Crystal	Symmetry	Case	Theory	Remark	Result
3R graphite (C)	-	+2.4% axial strain along [1-100] at fixed cross-section	SCAN+rVV10	-	energy relative to the unstrained cell 16.49 meV/atom; uniaxial stress, positive in tension 25.01 GPa
TaNbAsP	Cm, monoclinic	+3% shear deformation between [100] and [010]	r²SCAN	-	energy relative to the unstrained cell 4.866 meV/atom; shear stress 3.172 GPa
CoNi₃Si₈	Cmmm, orthorhombic	+1.5% (010) biaxial strain	SevenNet-l3i5 (machine-learned potential)	-	energy relative to the unstrained cell 1.809 meV/atom; mean in-plane stress, positive in tension 1.516 GPa
TaTiCo₆	Pmm2, orthorhombic	-2% (001) biaxial strain	PET-OMat-S (machine-learned potential)	-	energy relative to the unstrained cell 10.37 meV/atom; mean in-plane stress, positive in tension -7.232 GPa
TaWMo₃	Cm, monoclinic	-3.6% (001) biaxial strain	EAM (force field)	-	energy relative to the unstrained cell 59.16 meV/atom; mean in-plane stress, positive in tension -16.52 GPa
FeGaO4	I41md	-1.6% biaxial strain in the (001) plane	r²SCAN	doubtful	energy relative to the unstrained cell 5.863 meV/atom
Cs4Tl4Te4SeS	P-1	-2.25% biaxial strain in the (001) plane, other dimensions held	GGA-PBEsol	-	energy relative to the unstrained cell 4.699 meV/atom; mean in-plane stress, positive in tension -0.833 GPa
SiO2	Fd-3m	+1.5% uniaxial strain along [111]	non-SCC DFTB (tight binding)	-	energy relative to the unstrained cell 2.396 meV/atom; uniaxial stress, positive in tension 3.180 GPa
CdZn4SeTe4	Cm	+1.2% shear strain between [0001] and [1-100]	Stillinger-Weber (force field)	-	energy relative to the unstrained cell 0.284 meV/atom; shear stress 0.269 GPa
Y₇Ni₂TeSe	Imm2, orthorhombic	+1% [001] uniaxial strain	MACE-MPA-0 (machine-learned potential)	-	energy relative to the unstrained cell 0.486 meV/atom; uniaxial stress, positive in tension 0.605 GPa
CsTaAs₂O₈	C2/m, monoclinic	+0.5% (010) biaxial strain	r²SCAN	-	energy relative to the unstrained cell -0.026 meV/atom; mean in-plane stress, positive in tension 0.210 GPa
C₆H₄Br₂O₂S	Pc, monoclinic	ε_biax = +2% in the (001) plane, all other strains zero	PET-MAD-S 1.6+D3(BJ) (machine-learned potential)	-	energy relative to the unstrained cell 0.657 meV/atom; mean in-plane stress, positive in tension 0.359 GPa